{"compound": "amorphous InGaZnO4 with a low mass density of 5.53 g cm⁻³", "system": "O atom (bonded to 1 In, 2 Ga and 1 Zn at 1.85 to 2.28 Å), undefected host, quenched structure no. 3", "method": "HSE06 on r2SCAN geometries", "remark": "such values missed their lab check; a learned potential made the glass", "¹⁷O quadrupole coupling constant (C_Q) [MHz]": -2.26}
{"compound": "substitutional Sb on one Si site 1.4 Å below the Si-terminated NiSi2(111) surface", "method": "rev-vdW-DF2", "remark": "metastable, as the impurity lies lower away from the site", "height of the antimony atom over the uppermost atoms of the pristine surface [Å]": -1.35, "displacement Δr of Sb from its nominal lattice site [Å]": 0.09, "shortest Sb–Ni distance [Å]": 2.44, "shortest Sb–Si distance [Å]": 2.80, "AIM atomic charge q_Sb [e]": 0.29, "maximum host-atom displacement [Å]": 0.23}